First-principles data

formula; space group; system; method; remark; result
ordered Hg0.75Zn0.25Te; I-42m; -; Stillinger-Weber (force field); -; volume per atom 32.3 Å3/atom
Ti6Al3C2N; P6_322; -; PET-OMat-S (machine-learned potential); -; bulk modulus B 136 GPa
TiMoCu; P4/nmm; neutral Ti-on-Cu antisite, 24-atom cell, from the pure elements; HSE06 hybrid DFT; doubtful: it includes the strain energy of another functional's geometry; formation energy E_f 1.78 eV
Cr4AuGaC2; P-6m2; B substituting for C, 1 in 8; HSEsol; -; "net spin magnetization integrated over the cell 36.72 Bohr magnetons; highest spin moment of any atom 2.712 Bohr magnetons"
Sc6ZnBi2(10-10); P-62m; 13.5 Å film; r2SCAN+D3(BJ)-ATM+SOC; doubtful: it includes the strain energy of another functional's geometry; specific surface energy 1.18 J m⁻²
C3NH5Br; P-1; free-standing 2D crystal, 2 layers; DFT-LDA; -; calculated Eg^dir 3.703 eV
Pd12SnBiAs2; P2/m; -; BLYP; doubtful: it includes the strain energy of another functional's geometry; E_form -0.07 eV atom⁻¹
Ca2Pt3PdGe4; P-4m2; neutral Ge vacancy (V_Ge) (site 1 of 3), 30-atom cell; HSE03; -; density of states within about 0.4 eV of the Fermi energy 0.446 states/eV per atom